Calculated properties

4H-silicon carbide (P6₃mc), Be_Si–P_C center / HSE / (1+/0) thermodynamic transition level above the valence band edge 0.13 eV / (1+/0) thermodynamic transition level below the conduction band edge 3.01 eV / (0/1−) thermodynamic transition level above the valence band edge 0.68 eV / (0/1−) thermodynamic transition level below the conduction band edge 2.46 eV
2H-WSe2 (P63/mmc), F on Se's site / r2SCAN+rVV10 with HSE06 band edges / (1+/0) thermodynamic transition level above the valence band edge 0.82 eV / (1+/0) thermodynamic transition level below the conduction band edge 0.68 eV / (0/1−) thermodynamic transition level above the valence band edge 1.33 eV / (0/1−) thermodynamic transition level below the conduction band edge 0.17 eV
sillimanite (Al₂SiO₅), Siᵢ center / DD-RSH-CAM / (4+/3+) thermodynamic transition level above the valence band edge 4.55 eV / (4+/3+) thermodynamic transition level below the conduction band edge 5.00 eV / (1+/0) thermodynamic transition level above the valence band edge 6.27 eV / (1+/0) thermodynamic transition level below the conduction band edge 3.28 eV / (0/3−) thermodynamic transition level above the valence band edge 8.08 eV / (0/3−) thermodynamic transition level below the conduction band edge 1.47 eV
diamond (carbon), Vac_C–Vac_C center / HSE / (2+/1+) thermodynamic transition level above the valence band edge 0.30 eV / (2+/1+) thermodynamic transition level below the conduction band edge 5.01 eV / (1+/0) thermodynamic transition level above the valence band edge 1.00 eV / (1+/0) thermodynamic transition level below the conduction band edge 4.31 eV / (0/1−) thermodynamic transition level above the valence band edge 2.33 eV / (0/1−) thermodynamic transition level below the conduction band edge 2.97 eV
hexagonal Bi(BF₄)₃ (P6₃/m), Hᵢ center / r2SCAN with HSE06 band edges / (1+/0) thermodynamic transition level above the valence band edge 5.18 eV / (1+/0) thermodynamic transition level below the conduction band edge 2.77 eV
orthorhombic Sc₃GaTe₆ (Cmc2₁), Te_Ga center / r2SCAN+rVV10 with HSE06 band edges (remark: further charges may be stable) / (1+/1−) thermodynamic transition level above the valence band edge 0.09 eV / (1+/1−) thermodynamic transition level below the conduction band edge 0.97 eV
fluorite calcium fluoride, Vac_F center / r²SCAN / (1+/0) thermodynamic transition level above the valence band edge 6.46 eV / (0/1−) thermodynamic transition level above the valence band edge 7.50 eV
Cu6Zn3As4S12 (R3), S vacancy, site 9b at 0.19 0.13 0.75 / HSE (remark: further charges may be stable) / (1+/0) thermodynamic transition level above the valence band edge 0.46 eV / (1+/0) thermodynamic transition level below the conduction band edge 1.18 eV
monoclinic ordered Cd₀.₅Zn₀.₅Te (Cm), N_Te center, site at 0.68 0 0.53, multiplicity 2, Wyckoff letter a / HSE / (0/1−) thermodynamic transition level above the valence band edge 0.04 eV / (0/1−) thermodynamic transition level below the conduction band edge 1.79 eV
Ba3Sn2P4 (P21/c), Sn vacancy, site 4e at 0.35 0.62 0.41 / r2SCAN+rVV10 with HSE06 band edges (remark: further charges may be stable) / (2+/0) thermodynamic transition level above the valence band edge 1.00 eV / (2+/0) thermodynamic transition level below the conduction band edge 0.35 eV / (0/2−) thermodynamic transition level above the valence band edge 1.02 eV / (0/2−) thermodynamic transition level below the conduction band edge 0.32 eV / (2−/3−) thermodynamic transition level above the valence band edge 1.04 eV / (2−/3−) thermodynamic transition level below the conduction band edge 0.31 eV
cubic ordered GaAs₀.₂₅P₀.₇₅ (P-43m), Pᵢ center / HSE / (1+/0) thermodynamic transition level above the valence band edge 0.82 eV / (1+/0) thermodynamic transition level below the conduction band edge 1.12 eV / (0/1−) thermodynamic transition level above the valence band edge 1.06 eV / (0/1−) thermodynamic transition level below the conduction band edge 0.89 eV
triclinic Ba₃Si₂B₆O₁₆ (P-1), Si_B center, site multiplicity 2, Wyckoff letter i, coordinates 0.32, 0.76, 0.3 / DD-RSH-CAM / (1+/1−) thermodynamic transition level above the valence band edge 7.16 eV / (1+/1−) thermodynamic transition level below the conduction band edge 2.46 eV / (1−/3−) thermodynamic transition level above the valence band edge 8.43 eV / (1−/3−) thermodynamic transition level below the conduction band edge 1.19 eV